Simulation summary

Compound & Symmetry & Case & Method & Remark & Result \\
\hline
ordered Sc$_{0.25}$In$_{0.25}$Al$_{0.5}$N & P3m1 & neutral $\mathrm{V_{Sc}}$, 32 atoms/cell & SCAN & - & net spin moment of the cell 3 μB; largest spin moment on one atom 0.571 μB \\
TiMg$_{7}$ & P$\bar{6}$m2 & $\mathrm{Ag_{Mg}}$ (site 1 of 3), sublattice concentration 1/21 & BLYP & doubtful & net spin moment of the cell 4.644 μB \\
NiCoHfSi$_{2}$ & I$\bar{4}$m2 & $\mathrm{Cu_{Si}}$, sublattice concentration 1/10 & r²SCAN+rVV10 & doubtful & net spin moment of the cell 4.796 μB \\
TiSiC$_{2}$ & P3m1 & neutral $\mathrm{Ti_{i}}$, 36 atoms/cell & mBJ & doubtful & net spin moment of the cell 0.287 μB; largest spin moment on one atom 0.318 μB \\
NaNO$_{2}$ (sodium nitrite) & Imm2 & neutral $\mathrm{Na_{i}}$, 32 atoms/cell & SCAN & - & net spin moment of the cell 1 μB; largest spin moment on one atom 0.227 μB \\
phenacite-type trigermanium tetranitride & - & neutral $\mathrm{H_{i}}$, 28 atoms/cell & hybrid DFT (HSE06) & doubtful & net spin moment of the cell 0.000 μB; largest spin moment on one atom 0.000 μB \\
ordered BaZr$_{0.5}$Ti$_{0.5}$O$_{3}$ & Fm$\bar{3}$m & neutral $\mathrm{Zr_{i}}$, 30 atoms/cell & DFT (r2SCAN) & doubtful & net spin moment of the cell 1.992 μB \\
ordered W$_{0.5}$Mo$_{0.5}$SeS & P$\bar{6}$m2 & neutral $\mathrm{W_{Se}}$, 24 atoms/cell & DFT (PBE) & - & net spin moment of the cell 2 μB; largest spin moment on one atom 1.339 μB \\
InSc$_{2}$La$_{3}$N$_{6}$ & P3m1 & neutral $\mathrm{V_{N}}$ (site 6 of 6), 36 atoms/cell & DFT (PBE) & doubtful & net spin moment of the cell 0.904 μB \\
ScNbO$_{4}$ (scandium orthoniobate) & Pmc2$_{1}$ & neutral $\mathrm{V_{Sc}}$, 24 atoms/cell & DFT (PBE) & - & net spin moment of the cell 3 μB; largest spin moment on one atom 0.476 μB \\
cubic ceric oxide & - & neutral $\mathrm{F_{i}}$, 24 atoms/cell & DFT (PBE) & - & net spin moment of the cell 0.992 μB; largest spin moment on one atom 0.069 μB \\
AlN (aluminium nitride) & - & neutral $\mathrm{V_{Al}}$, biaxially strained by +1% in the (0001) plane, cell of 36 atoms & AM05 & - & net spin moment of the cell 3.001 μB; largest spin moment on one atom 0.413 μB \\
ordered Ge$_{0.25}$Si$_{0.75}$ & Cm & neutral $\mathrm{V_{Si}}$ (site 1 of 9), 36 atoms/cell & vdW-DF-cx & doubtful & net spin moment of the cell 0.458 μB; largest spin moment on one atom 0.097 μB \\
ordered Hf$_{0.25}$Ti$_{0.75}$O$_{2}$ & P2/m & $\mathrm{N_{O}}$ (site 1 of 4), N doping level: 12.5% & DFT (PBE) & - & net spin moment of the cell 1 μB; largest spin moment on one atom 0.852 μB \\
6H-carborundum & P6$_{3}$mc & $\mathrm{P_{Si}}$ (site 2 of 3), sublattice concentration 1/24 & DFT (PBE) & doubtful & net spin moment of the cell 0.364 μB; largest spin moment on one atom 0.017 μB \\
VTaO$_{5}$ & Pnma & $\mathrm{Mo_{Ta}}$, sublattice concentration 1/4 & hybrid DFT (HSE06) & doubtful & net spin moment of the cell 0.500 μB; largest spin moment on one atom 0.328 μB \\
TaMnSe$_{2}$Te$_{2}$ & P$\bar{6}$m2 & $\mathrm{Pb_{Mn}}$, sublattice concentration 1/4 & DFT (PBE) & not the ground state; doubtful & net spin moment of the cell 8.897 μB \\
PbS (lead monosulfide) & P6$_{3}$mc & $\mathrm{Sb_{S}}$, sublattice concentration 1/18 & r²SCAN+rVV10 & doubtful & net spin moment of the cell 0.205 μB; largest spin moment on one atom 0.033 μB \\
Ni$_{3}$Si (trinickel silicide) & P4/mmm & neutral $\mathrm{V_{Si}}$, biaxially strained by +2% in the (001) plane, cell of 32 atoms & DFT (PBEsol) & - & net spin moment of the cell 0.484 μB; largest spin moment on one atom 0.024 μB \\
Sc$_{3}$YO$_{6}$ & R3 & neutral $\mathrm{V_{Y}}$, 40 atoms/cell & DFT (PBEsol) & - & net spin moment of the cell 3 μB; largest spin moment on one atom 0.435 μB \\
ordered W$_{0.5}$Mo$_{0.5}$Se$_{2}$ & C2/m & $\mathrm{Bi_{Mo}}$, sublattice concentration 1/4 & PBE+D3(BJ) & doubtful & net spin moment of the cell 0.222 μB; largest spin moment on one atom 0.031 μB \\
ordered AlP$_{0.75}$As$_{0.25}$ & R3m & neutral $\mathrm{As_{i}}$, 48 atoms/cell & DFT (PBEsol) & - & net spin moment of the cell 1 μB; largest spin moment on one atom 0.228 μB \\
Sb2Se2Te & - & Cl substituting for Te in a sheet, under +1.5% of biaxial strain in its plane, 1 in 7 & DFT (PBE) & doubtful & net spin moment of the cell 0.286 μB; largest spin moment on one atom 0.010 μB \\
FeAs$_{2}$ (iron diarsenide) & Pnnm & neutral $\mathrm{Ar_{i}}$, 24 atoms/cell & rVV10 & - & net spin moment of the cell 1.983 μB; largest spin moment on one atom 0.601 μB \\